Simulation summary

| Formula | System | Functional | Remark | Result |
|---|---|---|---|---|
| atomic nitrogen adsorbed as a layer on Al-terminated Al3Ta(110) | cell cross-section 1.4 nm^2 | r2SCAN+rVV10//rev-vdW-DF2 | not checked against measurements; the surface itself rearranges; at best metastable in rev-vdW-DF2; may be too high, as it was run without spin; may be far too high, as forms that rebuild the surface were set aside | E_form per adsorbate (mean, 11.5 nm⁻², N2(g) reference) -1.03 eV |
| NH2 adlayer on the Al-terminated Al3Ti (110) facet | cell cross-section 1.4 nm^2 | rev-vdW-DF2 | not checked against measurements; the surface itself rearranges; may be far too high, as forms that rebuild the surface were set aside | ΔE_f per adsorbate at 12.9 nm^-2 vs. NH3(g) and H2(g), mean -0.70 eV; ΔE_f per adsorbate at 15.0 nm^-2 vs. NH3(g) and H2(g), mean -0.39 eV |
| an adlayer of ZrCp on Si-terminated ZrSi2(021) (axes c < a < b) | 1.53 nm² cell | optB88-vdW//rev-vdW-DF2 | not checked against measurements | average formation energy per adsorbate at a coverage of 5.2 nm⁻², relative to bulk Zr and gas-phase CH4 and H2 4.06 eV |
| an adlayer of atomic N on Al/Co-terminated CoAl(110) | 0.91 nm² cell | optB88-vdW//rev-vdW-DF2 | not checked against measurements; the surface itself rearranges; lies above a mixture of thinner and denser layers in rev-vdW-DF2 | E_form per adsorbate (mean, 8.8 nm⁻², N2(g) reference) -0.33 eV |
| CN(ads) on Mo(321) | cell cross-section 1.11 nm^2 | RPBE//rev-vdW-DF2 | - | Ē_f per adsorbate (θ = 0.9 nm⁻², zero of energy: CH4(g), NH3(g), H2(g)) 1.09 eV; Ē_f per adsorbate (θ = 2.7 nm⁻², zero of energy: CH4(g), NH3(g), H2(g)) 1.06 eV; Ē_f per adsorbate (θ = 5.4 nm⁻², zero of energy: CH4(g), NH3(g), H2(g)) 1.14 eV; Ē_f per adsorbate (θ = 6.3 nm⁻², zero of energy: CH4(g), NH3(g), H2(g)) 1.25 eV; Ē_f per adsorbate (θ = 8.1 nm⁻², zero of energy: CH4(g), NH3(g), H2(g)) 1.54 eV; Ē_f per adsorbate (θ = 9.0 nm⁻², zero of energy: CH4(g), NH3(g), H2(g)) 1.66 eV |
| CN on CoSi2(110) with mixed Co/Si termination | cell cross-section 1.21 nm^2 | rev-vdW-DF2 | not checked against measurements | Ē_f per adsorbate (θ = 10.7 nm⁻², zero of energy: CH4(g), NH3(g), H2(g)) 2.88 eV; Ē_f per adsorbate (θ = 11.5 nm⁻², zero of energy: CH4(g), NH3(g), H2(g)) 3.02 eV; Ē_f per adsorbate (θ = 13.2 nm⁻², zero of energy: CH4(g), NH3(g), H2(g)) 3.25 eV |
| adsorbed layer of N atoms on Rh(211) | cell cross-section 1.07 nm^2 | RPBE//rev-vdW-DF2 | the surface itself rearranges; may be far too high, as forms that rebuild the surface were set aside | E_form per adsorbate (mean, 15.0 nm⁻², N2(g) reference) 0.90 eV |
| an adlayer of CoCp on Co/Si-terminated CoSi(100) | 1.17 nm² cell | rev-vdW-DF2 | not checked against measurements; a forced packing, past saturation | average formation energy per adsorbate at a coverage of 5.1 nm⁻², relative to bulk Co and gas-phase CH4 and H2 5.87 eV |
| an adlayer of atomic B on Ru(10-15) | 1.35 nm² cell | optB88-vdW//rev-vdW-DF2 | the surface itself rearranges | ΔE_f per adsorbate at 5.9 nm^-2 vs. BH3(g) and H2(g), mean -1.51 eV; ΔE_f per adsorbate at 8.9 nm^-2 vs. BH3(g) and H2(g), mean -1.49 eV; ΔE_f per adsorbate at 11.8 nm^-2 vs. BH3(g) and H2(g), mean -1.47 eV; ΔE_f per adsorbate at 14.8 nm^-2 vs. BH3(g) and H2(g), mean -1.37 eV; ΔE_f per adsorbate at 23.6 nm^-2 vs. BH3(g) and H2(g), mean -1.22 eV |
| layer of adsorbed OH on the Si-terminated IrSi(011) slab (axes labelled so that b < a < c) | cell cross-section 1.57 nm^2 | RPBE//rev-vdW-DF2 | not checked against measurements; the surface itself rearranges; at best metastable in rev-vdW-DF2 | ΔE_f per adsorbate at 12.7 nm^-2 vs. H2O(g) and H2(g), mean -0.15 eV |
| MnP-type RhSi(011) (axes b < a < c), Si-terminated, with an atomic O adlayer | cell cross-section 1.58 nm^2 | RPBE//rev-vdW-DF2 | not checked against measurements; lies above a mixture of thinner and denser layers in rev-vdW-DF2 | E_form per adsorbate (mean, 2.5 nm⁻², O2(g) reference) -1.93 eV |
| layer of adsorbed N atoms on Mo/Si-terminated tetragonal MoSi2(110) | cell cross-section 1.25 nm^2 | r2SCAN+rVV10//rev-vdW-DF2 | not checked against measurements; the surface itself rearranges; lies above a mixture of thinner and denser layers in rev-vdW-DF2; may be far too high, as forms that rebuild the surface were set aside | E_form per adsorbate (mean, 12.8 nm⁻², N2(g) reference) -0.50 eV |
| atomic phosphorus adsorbed as a layer on Si-terminated Mo3Si(110) | cell cross-section 1.35 nm^2 | r2SCAN+rVV10//rev-vdW-DF2 | not checked against measurements; at best metastable in rev-vdW-DF2 | ΔE_f per adsorbate at 17.7 nm^-2 vs. PH3(g) and H2(g), mean -0.29 eV; ΔE_f per adsorbate at 18.5 nm^-2 vs. PH3(g) and H2(g), mean -0.22 eV |
| an adlayer of atomic I on Ru/Si-terminated CsCl-type RuSi(110) | 0.97 nm² cell | rev-vdW-DF2 | not checked against measurements | E_form per adsorbate (mean, 1.0 nm⁻², I2(g) reference) -1.61 eV; E_form per adsorbate (mean, 2.1 nm⁻², I2(g) reference) -1.65 eV; E_form per adsorbate (mean, 3.1 nm⁻², I2(g) reference) -1.64 eV; E_form per adsorbate (mean, 4.1 nm⁻², I2(g) reference) -1.66 eV; E_form per adsorbate (mean, 5.1 nm⁻², I2(g) reference) -1.48 eV; E_form per adsorbate (mean, 6.2 nm⁻², I2(g) reference) -1.38 eV |
| atomic Al adsorbed on Al/Sc-terminated Al3Sc(111) | cell cross-section 1.16 nm^2 | r2SCAN+rVV10//rev-vdW-DF2 | not checked against measurements | adlayer formation energy per adsorbate at 0.9/nm², with bulk Al as the reference state 0.04 eV; adlayer formation energy per adsorbate at 13.8/nm², with bulk Al as the reference state -0.06 eV; adlayer formation energy per adsorbate at 16.4/nm², with bulk Al as the reference state 0.00 eV |
| an adlayer of atomic F on Si-terminated C49-TiSi2(021) (axes a < c < b) | 1.36 nm² cell | rev-vdW-DF2 | not checked against measurements; the surface itself rearranges; lies above a mixture of thinner and denser layers in rev-vdW-DF2; may be far too high, as forms that rebuild the surface were set aside | E_form per adsorbate (mean, 14.7 nm⁻², F2(g) reference) -3.93 eV |